First-principles data

LaCrS3 [Pnma, No. 62], antimony replacing sulfur (next to 2 Cr), 1 in every 24 substituted | PBEsol (remark: doubtful: the moment doesn't fit the electron count, so bands are partly filled on this k-mesh) | net spin magnetisation per cell: 23.89 μB | maximum local spin moment: 2.775 μB